DFT results

Sc5Cu5O13 (P1); PBEsol; largest on-site spin moment: 0.319 Bohr magnetons
Mg5ZnO6 (#123), substitutional Ag on the Zn site (Ag_Zn), substitution level 1/4; HLE17; largest on-site spin moment: 0.260 Bohr magnetons
KCr5S8 (#12); SCAN+rVV10 (remark: not the ground state); largest on-site spin moment: 2.999 Bohr magnetons
Cs2Cu3HfF12 (#166), neutral Cu interstitial (Cu_i), calculated in a cell of 36 atoms; r2SCAN (remark: not the ground state); largest on-site spin moment: 0.723 Bohr magnetons
HgMnO3 (#148); r²SCAN-L; largest on-site spin moment: 2.642 Bohr magnetons
Hf3Cr2C2N3 (#160), substitutional S on the N site (S_N) (site 1 of 3), substitution level 1/12; HISS; largest on-site spin moment: 2.707 Bohr magnetons
BaSrLa2V2O8 (Amm2); HSE06; largest on-site spin moment: 1.578 Bohr magnetons
(001) NdSbTe surface (#129), 9.2 Å thick; PBEsol; largest on-site spin moment: 2.983 Bohr magnetons
K3Na2I5 (#71), substitutional S on the I site (S_I) (next to 4 K and 2 Na), substitution level 1/15; PBEsol (remark: doubtful: two programs disagree under PBEsol); largest on-site spin moment: 0.725 Bohr magnetons
Pb4SeTe3 (Pmmm), neutral Pb vacancy (site 3 of 3), 32-atom cell; RS-DDH; largest on-site spin moment: 0.205 Bohr magnetons
(001) pyrite cobalt disulfide surface, 5.4 Å thick; PBEsol; largest on-site spin moment: 0.798 Bohr magnetons
K2NaCrF6 (Fm-3m); PBEsol+U; largest on-site spin moment: 2.784 Bohr magnetons
Cs2IrPdO6 (#164); r2SCAN (remark: not the ground state); largest on-site spin moment: 1.240 Bohr magnetons
RaFeTeO6 (#149); r²SCAN+rVV10 (remark: doubtful: the run may have ended in a false, metastable or unconverged electronic or spin state); largest on-site spin moment: 3.413 Bohr magnetons
ZnN6 (C2), Mo substituting for Zn, 12.5% Mo; r2SCAN (remark: doubtful: differences from other cells or methods may come from unequal k-meshes, smearings or other settings); largest on-site spin moment: 1.103 Bohr magnetons
(001) NaRhF6 surface (#225), 4.2 Å thick; HSE06; largest on-site spin moment: 1.180 Bohr magnetons